Calculated properties

| compound | space group | case | theory | remark | result |
|---|---|---|---|---|---|
| ScLuB2O6 | R-3 | - | DFT (r2SCAN) | - | a-axis length 4.838 Å; length of lattice vector c 15.72 Å |
| CuPdV2 | P4/mmm | neutral copper-site vacancy, supercell size: 32 atoms, reference: pure elements | SCAN+rVV10 | doubtful: it includes the strain energy of another functional's geometry | E_form 2.1 eV |
| SnIn2MnO6 | R3 | neutral hydrogen at an interstitial site, supercell size: 40 atoms | DFT (r2SCAN) | - | near-Fermi-level density of states (DOS, window half-width ≈ 0.4 eV) 0.038 states/eV per atom; spin polarisation near the Fermi level -4.20 %; net μ_spin per cell 20 μ_B; max. atomic spin moment m_s 4.327 μ_B |
| MgTeMoO6 | P2_12_12 | free-standing 2D crystal, 2-layer | optB88-vdW | - | average electron effective mass 1.18 mₑ |